Relaxed structures from a DFT study of these cases:
- a 2-atom Mg cluster on α-cristobalite SiO2(101) with 4.9 F per nm²
- a single Mg adatom on α-cristobalite SiO2(101) with 4.9 F per nm²
- a 3-atom Mg cluster on α-cristobalite SiO2(101) with 4.9 F per nm²
- a 4-atom Mg cluster on α-cristobalite SiO2(101) with 4.9 F per nm²
- a 5-atom Mg cluster on α-cristobalite SiO2(101) with 4.9 F per nm²
- a 6-atom Mg cluster on α-cristobalite SiO2(101) with 4.9 F per nm²

They can include metastable forms and reference structures, such as a clean host or a free molecule. Learned potentials proposed many of the starting structures, and made any amorphous part.

A slab (F8H8Mg3O56Si32), relaxed in r2SCAN+rVV10 with the first 40 atoms held:
107
Lattice="12.8567 0 0 -2.0524 12.6918 0 0 0 26.7" pbc="T T F"
H 7.08 2.814 2
H 3.353 5.987 2
H -0.375 9.16 2
H 8.755 12.333 2
H 1.73 0.184 2.474
H 10.859 3.357 2.474
H 7.132 6.53 2.474
H 3.405 9.703 2.474
O 5.86 1.102 3.332
O 2.133 4.275 3.332
O 11.262 7.448 3.332
O 7.535 10.621 3.332
Si 6.589 2.542 3.355
Si 2.862 5.715 3.355
Si -0.866 8.888 3.355
Si 8.264 12.061 3.355
Si 2.254 0.294 3.843
O 9.267 0.518 3.774
Si 11.383 3.467 3.843
O 5.539 3.691 3.774
Si 7.656 6.64 3.843
O 1.812 6.864 3.774
Si 3.929 9.813 3.843
O 10.941 10.037 3.774
O 0 2.816 3.898
O 9.129 5.989 3.898
O 5.402 9.162 3.898
O 1.675 12.335 3.898
Si 5.232 0.017 4.345
O 2.383 1.84 4.29
Si 1.505 3.19 4.345
O 11.512 5.013 4.29
Si 10.634 6.363 4.345
O 7.785 8.186 4.29
Si 6.907 9.536 4.345
O 4.058 11.359 4.29
O 7.806 2.578 4.414
O 4.078 5.75 4.414
O 0.351 8.923 4.414
O 9.48 12.096 4.414
Si 9.104 1.718 4.846
Si 5.377 4.892 4.846
Si 1.649 8.065 4.846
Si 10.778 11.237 4.847
O 10.408 2.674 4.868
O 6.68 5.848 4.867
O 2.954 9.02 4.867
O -0.774 12.193 4.867
O 5.261 0.647 5.834
O 1.535 3.82 5.833
O 10.665 6.996 5.832
O 6.943 10.176 5.829
O 8.9 1.123 6.331
O 5.177 4.297 6.332
O 1.448 7.47 6.332
O 10.577 10.641 6.332
Si 4.709 0.376 7.326
O 0.247 2.111 7.329
Si 0.987 3.547 7.326
O 9.381 5.28 7.32
Si 10.115 6.719 7.323
O 5.647 8.454 7.292
Si 6.386 9.893 7.316
O 1.914 11.632 7.329
O 3.666 1.534 7.74
O -0.061 4.703 7.737
O 9.065 7.871 7.737
O 5.336 11.043 7.733
Si 9.517 1.273 7.819
Si 5.792 4.45 7.82
Si 2.061 7.627 7.821
Si -1.667 10.794 7.822
O 10.988 0.613 7.881
O 7.264 3.793 7.888
O 3.533 6.967 7.888
O -0.197 10.131 7.89
O 9.664 2.826 8.236
O 5.938 6.008 8.23
O 2.209 9.18 8.236
O -1.52 12.348 8.237
Si 12.494 0.989 8.31
Si 8.773 4.162 8.307
Si 5.045 7.342 8.288
Si 1.309 10.511 8.314
O 5.928 0.414 8.384
O 2.203 3.593 8.385
O 11.33 6.765 8.383
O 7.595 9.927 8.383
O 8.537 0.498 8.834
Si 3.505 2.741 8.803
O 4.813 3.675 8.833
Si -0.224 5.912 8.796
O 1.078 6.855 8.834
Si 8.902 9.08 8.796
O 10.204 10.023 8.835
Si 5.178 12.252 8.794
F 5.102 7.935 9.748
F 12.519 1.548 9.779
F 8.817 4.728 9.775
F 1.342 11.068 9.783
F 3.293 2.149 10.237
F -0.439 5.327 10.235
F 8.688 8.495 10.234
F 4.969 11.662 10.231
Mg 2.958 6.334 12.156
Mg 6.024 5.286 12.269
Mg 5.309 8.301 13.211

A slab (F8H8Mg3O56Si32), relaxed in r2SCAN+rVV10 with the first 40 atoms held:
107
Lattice="12.8567 0 0 -2.0524 12.6918 0 0 0 26.7" pbc="T T F"
H 7.08 2.814 2
H 3.353 5.987 2
H -0.375 9.16 2
H 8.755 12.333 2
H 1.73 0.184 2.474
H 10.859 3.357 2.474
H 7.132 6.53 2.474
H 3.405 9.703 2.474
O 5.86 1.102 3.332
O 2.133 4.275 3.332
O 11.262 7.448 3.332
O 7.535 10.621 3.332
Si 6.589 2.542 3.355
Si 2.862 5.715 3.355
Si -0.866 8.888 3.355
Si 8.264 12.061 3.355
Si 2.254 0.294 3.843
O 9.267 0.518 3.774
Si 11.383 3.467 3.843
O 5.539 3.691 3.774
Si 7.656 6.64 3.843
O 1.812 6.864 3.774
Si 3.929 9.813 3.843
O 10.941 10.037 3.774
O 0 2.816 3.898
O 9.129 5.989 3.898
O 5.402 9.162 3.898
O 1.675 12.335 3.898
Si 5.232 0.017 4.345
O 2.383 1.84 4.29
Si 1.505 3.19 4.345
O 11.512 5.013 4.29
Si 10.634 6.363 4.345
O 7.785 8.186 4.29
Si 6.907 9.536 4.345
O 4.058 11.359 4.29
O 7.806 2.578 4.414
O 4.078 5.75 4.414
O 0.351 8.923 4.414
O 9.48 12.096 4.414
Si 9.104 1.719 4.845
Si 5.376 4.892 4.845
Si 1.649 8.065 4.846
Si 10.779 11.238 4.845
O 10.408 2.674 4.865
O 6.68 5.846 4.864
O 2.953 9.019 4.864
O -0.775 12.193 4.864
O 5.261 0.649 5.831
O 1.535 3.821 5.832
O 10.666 6.994 5.832
O 6.936 10.166 5.833
O 8.904 1.126 6.331
O 5.176 4.297 6.33
O 1.449 7.471 6.331
O 10.58 10.644 6.331
Si 4.715 0.379 7.324
O 0.248 2.117 7.331
Si 0.989 3.552 7.325
O 9.38 5.289 7.331
Si 10.12 6.724 7.325
O 5.648 8.462 7.328
Si 6.39 9.896 7.327
O 1.923 11.636 7.331
O 3.672 1.537 7.736
O -0.054 4.71 7.737
O 9.077 7.883 7.734
O 5.348 11.055 7.738
Si 9.52 1.281 7.818
Si 5.793 4.452 7.817
Si 2.065 7.627 7.818
Si -1.661 10.8 7.819
O 10.991 0.623 7.882
O 7.264 3.794 7.879
O 3.536 6.966 7.878
O -0.19 10.141 7.884
O 9.663 2.835 8.233
O 5.937 6.007 8.229
O 2.211 9.181 8.231
O -1.517 12.354 8.232
Si 12.497 0.995 8.31
Si 8.768 4.167 8.309
Si 5.041 7.338 8.306
Si 1.316 10.513 8.312
O 5.936 0.426 8.377
O 2.209 3.596 8.38
O 11.339 6.769 8.38
O 7.61 9.938 8.381
O 8.54 0.511 8.836
Si 3.509 2.743 8.796
O 4.814 3.682 8.835
Si -0.217 5.917 8.797
O 1.087 6.856 8.836
Si 8.913 9.088 8.795
O 10.215 10.029 8.834
Si 5.183 12.264 8.795
F 12.526 1.548 9.78
F 8.795 4.721 9.779
F 5.068 7.889 9.778
F 1.345 11.068 9.781
F 3.297 2.159 10.233
F -0.432 5.331 10.233
F 8.708 8.495 10.231
F 4.963 11.688 10.235
Mg 6.231 9.538 12.882
Mg 3.258 9.106 14.019
Mg 5.802 9.328 16.02

A slab (F8H8Mg3O56Si32), relaxed in r2SCAN+rVV10 with the first 40 atoms held:
107
Lattice="12.8567 0 0 -2.0524 12.6918 0 0 0 26.7" pbc="T T F"
H 7.08 2.814 2
H 3.353 5.987 2
H -0.375 9.16 2
H 8.755 12.333 2
H 1.73 0.184 2.474
H 10.859 3.357 2.474
H 7.132 6.53 2.474
H 3.405 9.703 2.474
O 5.86 1.102 3.332
O 2.133 4.275 3.332
O 11.262 7.448 3.332
O 7.535 10.621 3.332
Si 6.589 2.542 3.355
Si 2.862 5.715 3.355
Si -0.866 8.888 3.355
Si 8.264 12.061 3.355
Si 2.254 0.294 3.843
O 9.267 0.518 3.774
Si 11.383 3.467 3.843
O 5.539 3.691 3.774
Si 7.656 6.64 3.843
O 1.812 6.864 3.774
Si 3.929 9.813 3.843
O 10.941 10.037 3.774
O 0 2.816 3.898
O 9.129 5.989 3.898
O 5.402 9.162 3.898
O 1.675 12.335 3.898
Si 5.232 0.017 4.345
O 2.383 1.84 4.29
Si 1.505 3.19 4.345
O 11.512 5.013 4.29
Si 10.634 6.363 4.345
O 7.785 8.186 4.29
Si 6.907 9.536 4.345
O 4.058 11.359 4.29
O 7.806 2.578 4.414
O 4.078 5.75 4.414
O 0.351 8.923 4.414
O 9.48 12.096 4.414
Si 9.104 1.719 4.845
Si 5.376 4.892 4.845
Si 1.649 8.065 4.846
Si 10.778 11.238 4.846
O 10.408 2.673 4.866
O 6.68 5.846 4.865
O 2.953 9.019 4.865
O -0.774 12.192 4.865
O 5.26 0.65 5.831
O 1.535 3.821 5.832
O 10.667 6.994 5.832
O 6.934 10.165 5.834
O 8.903 1.125 6.331
O 5.176 4.296 6.33
O 1.448 7.47 6.331
O 10.578 10.643 6.331
Si 4.711 0.381 7.323
O 0.244 2.117 7.327
Si 0.985 3.552 7.324
O 9.371 5.291 7.322
Si 10.113 6.726 7.322
O 5.64 8.466 7.33
Si 6.385 9.9 7.327
O 1.92 11.637 7.33
O 3.667 1.54 7.731
O -0.059 4.712 7.731
O 9.071 7.887 7.727
O 5.343 11.061 7.735
Si 9.518 1.282 7.819
Si 5.79 4.453 7.818
Si 2.062 7.626 7.819
Si -1.664 10.798 7.82
O 10.989 0.622 7.882
O 7.261 3.793 7.883
O 3.532 6.963 7.881
O -0.192 10.141 7.883
O 9.665 2.837 8.229
O 5.936 6.009 8.227
O 2.209 9.18 8.231
O -1.519 12.353 8.232
Si 12.495 0.994 8.308
Si 8.767 4.169 8.306
Si 5.038 7.339 8.307
Si 1.314 10.513 8.311
O 5.932 0.43 8.376
O 2.202 3.597 8.382
O 11.328 6.766 8.383
O 7.604 9.939 8.383
O 8.536 0.514 8.837
Si 3.504 2.744 8.796
O 4.808 3.684 8.835
Si -0.224 5.916 8.796
O 1.079 6.857 8.835
Si 8.907 9.087 8.796
O 10.21 10.027 8.835
Si 5.179 12.268 8.795
F 12.525 1.551 9.777
F 8.8 4.728 9.774
F 5.066 7.89 9.78
F 1.343 11.069 9.78
F 3.293 2.155 10.231
F -0.434 5.324 10.23
F 8.705 8.483 10.228
F 4.954 11.686 10.233
Mg 6.309 9.628 12.884
Mg 3.882 9.806 14.957
Mg 6.925 9.562 16.09

A slab (F8H8Mg3O56Si32), relaxed in r2SCAN+rVV10 with the first 40 atoms held:
107
Lattice="12.8567 0 0 -2.0524 12.6918 0 0 0 26.7" pbc="T T F"
H 7.08 2.814 2
H 3.353 5.987 2
H -0.375 9.16 2
H 8.755 12.333 2
H 1.73 0.184 2.474
H 10.859 3.357 2.474
H 7.132 6.53 2.474
H 3.405 9.703 2.474
O 5.86 1.102 3.332
O 2.133 4.275 3.332
O 11.262 7.448 3.332
O 7.535 10.621 3.332
Si 6.589 2.542 3.355
Si 2.862 5.715 3.355
Si -0.866 8.888 3.355
Si 8.264 12.061 3.355
Si 2.254 0.294 3.843
O 9.267 0.518 3.774
Si 11.383 3.467 3.843
O 5.539 3.691 3.774
Si 7.656 6.64 3.843
O 1.812 6.864 3.774
Si 3.929 9.813 3.843
O 10.941 10.037 3.774
O 0 2.816 3.898
O 9.129 5.989 3.898
O 5.402 9.162 3.898
O 1.675 12.335 3.898
Si 5.232 0.017 4.345
O 2.383 1.84 4.29
Si 1.505 3.19 4.345
O 11.512 5.013 4.29
Si 10.634 6.363 4.345
O 7.785 8.186 4.29
Si 6.907 9.536 4.345
O 4.058 11.359 4.29
O 7.806 2.578 4.414
O 4.078 5.75 4.414
O 0.351 8.923 4.414
O 9.48 12.096 4.414
Si 9.103 1.718 4.846
Si 5.376 4.892 4.846
Si 1.649 8.064 4.846
Si 10.778 11.238 4.846
O 10.408 2.674 4.866
O 6.68 5.847 4.866
O 2.953 9.02 4.866
O -0.774 12.192 4.866
O 5.26 0.646 5.833
O 1.535 3.819 5.833
O 10.671 7.004 5.828
O 6.936 10.164 5.834
O 8.902 1.126 6.332
O 5.175 4.3 6.332
O 1.448 7.469 6.332
O 10.575 10.643 6.331
Si 4.711 0.375 7.326
O 0.246 2.108 7.325
Si 0.984 3.546 7.324
O 9.373 5.28 7.28
Si 10.111 6.718 7.312
O 5.636 8.461 7.326
Si 6.382 9.895 7.324
O 1.915 11.633 7.328
O 3.667 1.534 7.736
O -0.064 4.701 7.733
O 9.061 7.869 7.729
O 5.341 11.055 7.733
Si 9.515 1.278 7.822
Si 5.786 4.457 7.822
Si 2.057 7.623 7.823
Si -1.669 10.794 7.821
O 10.987 0.62 7.886
O 7.259 3.798 7.886
O 3.527 6.962 7.896
O -0.198 10.135 7.885
O 9.661 2.835 8.231
O 5.934 6.011 8.235
O 2.203 9.178 8.236
O -1.525 12.346 8.241
Si 12.494 0.991 8.312
Si 8.772 4.172 8.281
Si 5.035 7.341 8.314
Si 1.308 10.511 8.311
O 5.928 0.416 8.383
O 2.198 3.591 8.385
O 11.317 6.751 8.382
O 7.599 9.929 8.383
O 8.538 0.501 8.835
Si 3.502 2.74 8.799
O 4.802 3.686 8.834
Si -0.23 5.907 8.794
O 1.068 6.854 8.834
Si 8.902 9.076 8.792
O 10.206 10.015 8.833
Si 5.178 12.258 8.801
F 8.835 4.778 9.735
F 12.527 1.554 9.779
F 5.072 7.901 9.782
F 1.338 11.069 9.78
F 3.288 2.152 10.235
F -0.442 5.319 10.232
F 8.693 8.482 10.228
F 4.967 11.655 10.231
Mg 6.899 2.568 11.931
Mg 9.879 3.441 12.781
Mg 7.485 5.603 12.806

A slab (F8H8Mg3O56Si32), relaxed in r2SCAN+rVV10 with the first 40 atoms held:
107
Lattice="12.8567 0 0 -2.0524 12.6918 0 0 0 26.7" pbc="T T F"
H 7.08 2.814 2
H 3.353 5.987 2
H -0.375 9.16 2
H 8.755 12.333 2
H 1.73 0.184 2.474
H 10.859 3.357 2.474
H 7.132 6.53 2.474
H 3.405 9.703 2.474
O 5.86 1.102 3.332
O 2.133 4.275 3.332
O 11.262 7.448 3.332
O 7.535 10.621 3.332
Si 6.589 2.542 3.355
Si 2.862 5.715 3.355
Si -0.866 8.888 3.355
Si 8.264 12.061 3.355
Si 2.254 0.294 3.843
O 9.267 0.518 3.774
Si 11.383 3.467 3.843
O 5.539 3.691 3.774
Si 7.656 6.64 3.843
O 1.812 6.864 3.774
Si 3.929 9.813 3.843
O 10.941 10.037 3.774
O 0 2.816 3.898
O 9.129 5.989 3.898
O 5.402 9.162 3.898
O 1.675 12.335 3.898
Si 5.232 0.017 4.345
O 2.383 1.84 4.29
Si 1.505 3.19 4.345
O 11.512 5.013 4.29
Si 10.634 6.363 4.345
O 7.785 8.186 4.29
Si 6.907 9.536 4.345
O 4.058 11.359 4.29
O 7.806 2.578 4.414
O 4.078 5.75 4.414
O 0.351 8.923 4.414
O 9.48 12.096 4.414
Si 9.104 1.718 4.846
Si 5.376 4.892 4.846
Si 1.649 8.064 4.846
Si 10.778 11.237 4.846
O 10.408 2.674 4.867
O 6.681 5.847 4.867
O 2.953 9.02 4.867
O -0.774 12.192 4.867
O 5.26 0.647 5.834
O 1.535 3.821 5.833
O 10.671 7.004 5.829
O 6.937 10.164 5.834
O 8.903 1.126 6.333
O 5.174 4.299 6.332
O 1.448 7.469 6.332
O 10.575 10.643 6.331
Si 4.713 0.373 7.327
O 0.253 2.104 7.322
Si 0.986 3.544 7.324
O 9.375 5.276 7.279
Si 10.111 6.715 7.313
O 5.638 8.458 7.324
Si 6.383 9.892 7.325
O 1.918 11.63 7.327
O 3.668 1.531 7.739
O -0.065 4.696 7.735
O 9.06 7.865 7.732
O 5.341 11.051 7.734
Si 9.517 1.276 7.823
Si 5.787 4.454 7.821
Si 2.058 7.621 7.823
Si -1.668 10.791 7.821
O 10.99 0.621 7.884
O 7.259 3.795 7.882
O 3.528 6.96 7.894
O -0.196 10.132 7.882
O 9.661 2.834 8.234
O 5.935 6.008 8.235
O 2.205 9.175 8.237
O -1.523 12.343 8.242
Si 12.498 0.989 8.31
Si 8.771 4.17 8.281
Si 5.036 7.339 8.313
Si 1.31 10.509 8.31
O 5.931 0.415 8.383
O 2.201 3.591 8.383
O 11.319 6.747 8.383
O 7.601 9.927 8.383
O 8.541 0.496 8.834
Si 3.503 2.738 8.799
O 4.804 3.683 8.835
Si -0.23 5.904 8.795
O 1.07 6.85 8.833
Si 8.902 9.073 8.793
O 10.209 10.01 8.832
Si 5.18 12.255 8.801
F 8.829 4.779 9.735
F 12.534 1.556 9.777
F 5.073 7.9 9.781
F 1.337 11.068 9.779
F 3.287 2.153 10.237
F -0.44 5.318 10.234
F 8.694 8.482 10.23
F 4.967 11.654 10.232
Mg 6.893 2.578 11.956
Mg 10.038 3.076 12.584
Mg 7.883 5.471 12.999

A slab (F8H8Mg3O56Si32), relaxed in r2SCAN+rVV10 with the first 40 atoms held:
107
Lattice="12.8567 0 0 -2.0524 12.6918 0 0 0 26.7" pbc="T T F"
H 7.08 2.814 2
H 3.353 5.987 2
H -0.375 9.16 2
H 8.755 12.333 2
H 1.73 0.184 2.474
H 10.859 3.357 2.474
H 7.132 6.53 2.474
H 3.405 9.703 2.474
O 5.86 1.102 3.332
O 2.133 4.275 3.332
O 11.262 7.448 3.332
O 7.535 10.621 3.332
Si 6.589 2.542 3.355
Si 2.862 5.715 3.355
Si -0.866 8.888 3.355
Si 8.264 12.061 3.355
Si 2.254 0.294 3.843
O 9.267 0.518 3.774
Si 11.383 3.467 3.843
O 5.539 3.691 3.774
Si 7.656 6.64 3.843
O 1.812 6.864 3.774
Si 3.929 9.813 3.843
O 10.941 10.037 3.774
O 0 2.816 3.898
O 9.129 5.989 3.898
O 5.402 9.162 3.898
O 1.675 12.335 3.898
Si 5.232 0.017 4.345
O 2.383 1.84 4.29
Si 1.505 3.19 4.345
O 11.512 5.013 4.29
Si 10.634 6.363 4.345
O 7.785 8.186 4.29
Si 6.907 9.536 4.345
O 4.058 11.359 4.29
O 7.806 2.578 4.414
O 4.078 5.75 4.414
O 0.351 8.923 4.414
O 9.48 12.096 4.414
Si 9.104 1.719 4.846
Si 5.376 4.892 4.845
Si 1.649 8.065 4.846
Si 10.778 11.238 4.845
O 10.408 2.673 4.866
O 6.68 5.846 4.866
O 2.953 9.02 4.865
O -0.774 12.192 4.865
O 5.266 0.652 5.831
O 1.535 3.817 5.834
O 10.662 6.99 5.834
O 6.938 10.167 5.833
O 8.901 1.124 6.331
O 5.173 4.297 6.33
O 1.449 7.474 6.332
O 10.576 10.646 6.331
Si 4.703 0.368 7.314
O 0.23 2.108 7.314
Si 0.975 3.543 7.322
O 9.362 5.28 7.32
Si 10.108 6.714 7.324
O 5.641 8.449 7.306
Si 6.38 9.886 7.319
O 1.909 11.623 7.288
O 3.657 1.522 7.729
O -0.07 4.7 7.73
O 9.064 7.873 7.735
O 5.331 11.04 7.731
Si 9.506 1.275 7.824
Si 5.78 4.447 7.822
Si 2.055 7.622 7.826
Si -1.677 10.801 7.824
O 10.976 0.616 7.897
O 7.25 3.787 7.892
O 3.528 6.968 7.897
O -0.206 10.141 7.893
O 9.65 2.829 8.241
O 5.926 6.001 8.238
O 2.196 9.179 8.238
O -1.528 12.354 8.239
Si 12.485 0.995 8.311
Si 8.758 4.164 8.311
Si 5.038 7.338 8.306
Si 1.307 10.515 8.289
O 5.91 0.397 8.385
O 2.187 3.574 8.387
O 11.32 6.75 8.387
O 7.588 9.921 8.387
O 8.518 0.5 8.831
Si 3.494 2.727 8.793
O 4.794 3.672 8.831
Si -0.23 5.902 8.8
O 1.075 6.839 8.829
Si 8.897 9.078 8.798
O 10.191 10.031 8.832
Si 5.167 12.246 8.793
F 1.367 11.121 9.743
F 12.527 1.566 9.774
F 8.794 4.733 9.776
F 5.094 7.916 9.768
F 3.291 2.133 10.229
F -0.437 5.3 10.23
F 8.688 8.489 10.234
F 4.959 11.655 10.23
Mg -0.59 8.989 11.984
Mg 2.603 9.105 12.407
Mg 0.775 11.627 13.179

A slab (F8H8Mg3O56Si32), relaxed in r2SCAN+rVV10 with the first 40 atoms held:
107
Lattice="12.8567 0 0 -2.0524 12.6918 0 0 0 26.7" pbc="T T F"
H 7.08 2.814 2
H 3.353 5.987 2
H -0.375 9.16 2
H 8.755 12.333 2
H 1.73 0.184 2.474
H 10.859 3.357 2.474
H 7.132 6.53 2.474
H 3.405 9.703 2.474
O 5.86 1.102 3.332
O 2.133 4.275 3.332
O 11.262 7.448 3.332
O 7.535 10.621 3.332
Si 6.589 2.542 3.355
Si 2.862 5.715 3.355
Si -0.866 8.888 3.355
Si 8.264 12.061 3.355
Si 2.254 0.294 3.843
O 9.267 0.518 3.774
Si 11.383 3.467 3.843
O 5.539 3.691 3.774
Si 7.656 6.64 3.843
O 1.812 6.864 3.774
Si 3.929 9.813 3.843
O 10.941 10.037 3.774
O 0 2.816 3.898
O 9.129 5.989 3.898
O 5.402 9.162 3.898
O 1.675 12.335 3.898
Si 5.232 0.017 4.345
O 2.383 1.84 4.29
Si 1.505 3.19 4.345
O 11.512 5.013 4.29
Si 10.634 6.363 4.345
O 7.785 8.186 4.29
Si 6.907 9.536 4.345
O 4.058 11.359 4.29
O 7.806 2.578 4.414
O 4.078 5.75 4.414
O 0.351 8.923 4.414
O 9.48 12.096 4.414
Si 9.104 1.719 4.846
Si 5.376 4.892 4.845
Si 1.649 8.065 4.845
Si 10.779 11.238 4.846
O 10.408 2.674 4.866
O 6.68 5.847 4.866
O 2.953 9.02 4.866
O -0.774 12.193 4.866
O 5.261 0.649 5.831
O 1.536 3.821 5.833
O 10.669 6.994 5.832
O 6.938 10.165 5.834
O 8.902 1.126 6.332
O 5.175 4.298 6.331
O 1.447 7.472 6.331
O 10.579 10.646 6.332
Si 4.711 0.381 7.323
O 0.243 2.117 7.325
Si 0.984 3.552 7.324
O 9.369 5.289 7.321
Si 10.114 6.723 7.321
O 5.641 8.463 7.331
Si 6.387 9.896 7.327
O 1.921 11.636 7.328
O 3.666 1.538 7.732
O -0.06 4.711 7.731
O 9.071 7.884 7.722
O 5.347 11.057 7.738
Si 9.518 1.284 7.82
Si 5.789 4.454 7.82
Si 2.06 7.628 7.82
Si -1.664 10.802 7.821
O 10.987 0.622 7.886
O 7.259 3.793 7.887
O 3.529 6.964 7.886
O -0.194 10.141 7.887
O 9.663 2.839 8.232
O 5.934 6.009 8.231
O 2.208 9.182 8.233
O -1.519 12.357 8.234
Si 12.494 0.997 8.311
Si 8.766 4.17 8.309
Si 5.035 7.339 8.311
Si 1.313 10.515 8.312
O 5.931 0.429 8.378
O 2.2 3.595 8.384
O 11.327 6.764 8.384
O 7.603 9.935 8.387
O 8.536 0.514 8.837
Si 3.503 2.743 8.796
O 4.806 3.685 8.836
Si -0.225 5.914 8.796
O 1.076 6.859 8.835
Si 8.911 9.085 8.79
O 10.21 10.03 8.835
Si 5.179 12.268 8.794
F 12.527 1.558 9.779
F 8.8 4.731 9.776
F 5.066 7.892 9.783
F 1.348 11.074 9.78
F 3.294 2.154 10.232
F -0.434 5.324 10.232
F 8.707 8.483 10.223
F 4.959 11.687 10.233
Mg 6.393 9.674 12.831
Mg 3.899 9.789 14.849
Mg 6.905 9.61 16.029

A slab (F8H8Mg3O56Si32), relaxed in PBEsol with the first 40 atoms held:
107
Lattice="12.8567 0 0 -2.0524 12.6918 0 0 0 26.7" pbc="T T F"
H 7.08 2.814 2
H 3.353 5.987 2
H -0.375 9.16 2
H 8.755 12.333 2
H 1.73 0.184 2.474
H 10.859 3.357 2.474
H 7.132 6.53 2.474
H 3.405 9.703 2.474
O 5.86 1.102 3.332
O 2.133 4.275 3.332
O 11.262 7.448 3.332
O 7.535 10.621 3.332
Si 6.589 2.542 3.355
Si 2.862 5.715 3.355
Si -0.866 8.888 3.355
Si 8.264 12.061 3.355
Si 2.254 0.294 3.843
O 9.267 0.518 3.774
Si 11.383 3.467 3.843
O 5.539 3.691 3.774
Si 7.656 6.64 3.843
O 1.812 6.864 3.774
Si 3.929 9.813 3.843
O 10.941 10.037 3.774
O 0 2.816 3.898
O 9.129 5.989 3.898
O 5.402 9.162 3.898
O 1.675 12.335 3.898
Si 5.232 0.017 4.345
O 2.383 1.84 4.29
Si 1.505 3.19 4.345
O 11.512 5.013 4.29
Si 10.634 6.363 4.345
O 7.785 8.186 4.29
Si 6.907 9.536 4.345
O 4.058 11.359 4.29
O 7.806 2.578 4.414
O 4.078 5.75 4.414
O 0.351 8.923 4.414
O 9.48 12.096 4.414
Si 9.106 1.718 4.858
O 10.414 2.675 4.883
Si 5.379 4.891 4.858
O 6.686 5.848 4.883
Si 1.652 8.064 4.859
O 2.959 9.022 4.882
Si 10.781 11.237 4.858
O -0.767 12.194 4.882
O 5.265 0.646 5.843
O 1.534 3.811 5.847
O 10.661 6.984 5.847
O 6.937 10.16 5.845
O 8.903 1.13 6.355
O 5.175 4.302 6.354
O 1.451 7.479 6.356
O 10.578 10.652 6.355
Si 4.709 0.378 7.34
Si 0.98 3.552 7.347
Si 10.114 6.724 7.35
Si 6.385 9.896 7.345
O 1.907 11.632 7.339
O 0.228 2.117 7.366
O 9.36 5.289 7.372
O 5.638 8.458 7.358
O 3.659 1.542 7.746
O -0.068 4.719 7.747
O 5.333 11.059 7.748
O 9.066 7.892 7.752
O 10.981 0.605 7.932
Si 9.512 1.284 7.854
O 7.255 3.777 7.927
Si 5.786 4.456 7.852
O 3.533 6.957 7.932
Si 2.062 7.631 7.856
O -0.201 10.131 7.928
Si -1.671 10.81 7.854
O 9.672 2.838 8.284
O 5.949 6.01 8.281
O 2.219 9.189 8.28
Si 1.308 10.519 8.345
O -1.506 12.364 8.282
O 5.918 0.426 8.417
Si 12.487 0.999 8.367
O 2.195 3.603 8.418
Si 8.76 4.167 8.367
O 11.329 6.779 8.419
Si 5.04 7.342 8.362
O 7.596 9.95 8.418
Si 3.499 2.74 8.828
Si -0.226 5.915 8.834
Si 8.902 9.09 8.832
Si 5.172 12.258 8.828
O 8.527 0.516 8.88
O 4.803 3.688 8.88
O 1.084 6.855 8.879
O 10.2 10.047 8.881
F 12.518 1.552 9.846
F 8.784 4.718 9.847
F 5.085 7.901 9.839
F 1.357 11.106 9.815
F 3.288 2.141 10.27
F -0.441 5.307 10.271
F 8.684 8.497 10.275
F 4.956 11.663 10.271
Mg -0.597 8.986 12.04
Mg 2.596 9.102 12.463
Mg 0.768 11.624 13.235

A slab (F8H8Mg3O56Si32), relaxed in rev-vdW-DF2 with the first 40 atoms held:
107
Lattice="12.8567 0 0 -2.0524 12.6918 0 0 0 26.7" pbc="T T F"
H 7.08 2.814 2
H 3.353 5.987 2
H -0.375 9.16 2
H 8.755 12.333 2
H 1.73 0.184 2.474
H 10.859 3.357 2.474
H 7.132 6.53 2.474
H 3.405 9.703 2.474
O 5.86 1.102 3.332
O 2.133 4.275 3.332
O 11.262 7.448 3.332
O 7.535 10.621 3.332
Si 6.589 2.542 3.355
Si 2.862 5.715 3.355
Si -0.866 8.888 3.355
Si 8.264 12.061 3.355
Si 2.254 0.294 3.843
O 9.267 0.518 3.774
Si 11.383 3.467 3.843
O 5.539 3.691 3.774
Si 7.656 6.64 3.843
O 1.812 6.864 3.774
Si 3.929 9.813 3.843
O 10.941 10.037 3.774
O 0 2.816 3.898
O 9.129 5.989 3.898
O 5.402 9.162 3.898
O 1.675 12.335 3.898
Si 5.232 0.017 4.345
O 2.383 1.84 4.29
Si 1.505 3.19 4.345
O 11.512 5.013 4.29
Si 10.634 6.363 4.345
O 7.785 8.186 4.29
Si 6.907 9.536 4.345
O 4.058 11.359 4.29
O 7.806 2.578 4.414
O 4.078 5.75 4.414
O 0.351 8.923 4.414
O 9.48 12.096 4.414
Si 9.105 1.715 4.865
O 10.415 2.674 4.892
Si 5.377 4.888 4.865
O 6.688 5.848 4.892
Si 1.651 8.06 4.865
O 2.961 9.021 4.892
Si 10.779 11.234 4.864
O -0.767 12.193 4.892
O 5.268 0.659 5.842
O 1.535 3.82 5.847
O 10.662 6.996 5.846
O 6.937 10.17 5.845
O 8.893 1.11 6.357
O 5.163 4.284 6.356
O 1.44 7.457 6.357
O 10.562 10.632 6.356
Si 4.69 0.369 7.33
O 0.219 2.098 7.336
Si 0.963 3.545 7.341
O 9.354 5.27 7.336
Si 10.096 6.718 7.342
O 5.633 8.438 7.329
Si 6.368 9.888 7.339
O 1.898 11.611 7.292
O 3.625 1.523 7.741
O -0.096 4.707 7.743
O 9.033 7.878 7.746
O 5.301 11.044 7.744
O 10.978 0.572 7.931
Si 9.508 1.259 7.858
O 7.253 3.744 7.922
Si 5.782 4.429 7.856
O 3.529 6.924 7.928
Si 2.056 7.606 7.858
O -0.203 10.095 7.915
Si -1.675 10.781 7.856
O 9.681 2.819 8.279
Si 8.764 4.15 8.348
O 5.954 5.988 8.279
Si 5.042 7.323 8.347
O 2.226 9.171 8.272
Si 1.311 10.503 8.318
O -1.5 12.341 8.277
O 5.887 0.41 8.427
Si 12.49 0.979 8.351
O 2.17 3.591 8.427
O 11.303 6.771 8.426
O 7.573 9.944 8.426
Si 3.475 2.72 8.833
Si -0.249 5.901 8.839
Si 8.878 9.074 8.837
Si 5.147 12.241 8.834
O 8.509 0.497 8.882
O 4.791 3.661 8.882
O 1.067 6.841 8.886
O 10.192 10.019 8.886
F 12.529 1.555 9.827
F 8.794 4.727 9.825
F 5.087 7.907 9.822
F 1.36 11.117 9.783
F 3.264 2.108 10.275
F -0.463 5.28 10.275
F 8.657 8.468 10.279
F 4.935 11.635 10.279
Mg -0.621 8.922 12.178
Mg 2.663 9.066 12.57
Mg 0.787 11.709 13.192
